| compound | space group | case | theory | remark | defect formation energy [eV] |
|---|---|---|---|---|---|
| GaAl5N6 | Cm | neutral Ga-on-Al antisite (site 3 of 5), 36-atom cell, from the pure elements | PBE | - | 1.9 |
| beta-Si₃N₄ | - | neutral V_N center (site 2 of 2), 28-atom cell, Si-rich | PBEsol | - | 3.3 |
| AlYSi | Cmcm | neutral V_Si center, 36-atom cell, from the pure elements | PET-OMat-S (machine-learned potential) | - | 1.4 |
| rock-salt AgCl | Fm-3m | neutral Cl vacancy, 32-atom cell, Ag-rich | LDA | - | 0.6 |
| BiPtTe | P2₁3 | neutral Te_Bi center, 24-atom cell, from the pure elements | SCAN | doubtful: it includes the strain energy of another functional's geometry | 0.2 |
| In2Ga3AlAs6 | Pm | neutral Al-on-In antisite (site 1 of 2), 24-atom cell, from the pure elements | LDA | doubtful: it includes the strain energy of another functional's geometry | -0.5 |
| NbTaLi₂O₆ | R3 | neutral V_Nb center, 40-atom cell, from the pure elements | PET-OMat-S (machine-learned potential) | - | 16.4 |
| hexagonal La₂O₂S | - | neutral Oᵢ center, 30-atom cell, from the pure elements | MACE-MPA-0+D3(BJ) (machine-learned potential) | - | -1.0 |
| AuPt | R3̄m | neutral Au_Pt center, 32-atom cell, Au-rich | PBEsol | - | 0.1 |
| Al₄PSbAs₂ | I4̄ | neutral V_As center (site 1 of 2), 32-atom cell, from the pure elements | PBEsol+D3(BJ) | doubtful: it includes the strain energy of another functional's geometry | 3.9 |
| rutile MgF2 | P42/mnm | neutral Mg vacancy, under +1.5% of biaxial strain in the (001) plane, 24-atom cell, F-rich | PBE | - | 2.0 |
| Ti₇HfSi₈ | Pm | neutral Hᵢ center, 32-atom cell, from the pure elements | r2SCAN | - | 0.2 |
| Mo₃WS₄Se₄ | Cm | neutral V_S center (site 3 of 4), 24-atom cell, from the pure elements | PBE+D3(BJ) | - | 3.4 |
| InGaAl2N4 | P-42m | neutral N-on-Al antisite, 32-atom cell, from the pure elements | LDA | doubtful: it includes the strain energy of another functional's geometry | 8.4 |
| Sn₆GeSi₅ | P1 | neutral V_Si center (site 1 of 5), 24-atom cell, from the pure elements | PBE+D3 | doubtful: it includes the strain energy of another functional's geometry | 0.7 |
| Ti₂SiGe | Pmmm | neutral V_Ti center (site 2 of 2), 32-atom cell, from the pure elements | PBE | doubtful: it includes the strain energy of another functional's geometry | 1.6 |
| TiSi₃C₄ | P3m1 | neutral V_C center (site 3 of 4), 32-atom cell, from the pure elements | PBEsol | - | 3.3 |
| NiFeB | Ima2 | neutral V_B center, 24-atom cell, from the pure elements | PBEsol | - | 1.4 |
| Cr₂MnS₄ | Fd3̄m | neutral V_Cr center, 28-atom cell, from the pure elements | PBE | doubtful: it includes the strain energy of another functional's geometry | 3.6 |
| HfGe2 | Cmcm | neutral B interstitial, 30-atom cell, Hf-rich | PET-OMat-S (machine-learned potential) | - | 2.4 |
| Si₇C | P4̄3m | neutral Si_C center, 32-atom cell, Si-rich | PET-OMat-S (machine-learned potential) | - | 0.0 |
| graphite (C) | P6₃/mmc | neutral Fᵢ center, 48-atom cell, from the pure elements | SevenNet-l3i5 (machine-learned potential) | doubtful: it includes the strain energy of another functional's geometry | 0.6 |
| ThOSe | P4/nmm | neutral Hᵢ center, 24-atom cell, from the pure elements | PBEsol | - | 1.7 |
| HfZr | P-6m2 | neutral Hf-on-Zr antisite, 36-atom cell, Hf-rich | MACE-MPA-0 (machine-learned potential) | - | 0.0 |